DFT results

According to HSE06 on r²SCAN geometries, an In atom (bonded to 5 O at 2.06 to 2.23 Å) in amorphous InGaZnO4 of low density (5.24 g/cm³) (defect-free, quenched sample 1) (remark: such values missed their lab check, which had only other elements; a learned potential made the glass) has a ¹¹⁵In NQCC (C_Q) of 211 MHz.